DFT results

- single interstitial Cs atom in a-Si₂N₂O, charge +1 e, most stable site in each amorphous cell, cell-averaged: r²SCAN (remark: this method missed its lab check; a learned potential made the glass; the guest binds to a flaw of the glass in some cells) distance from Cs to its nearest atom 2.74 Å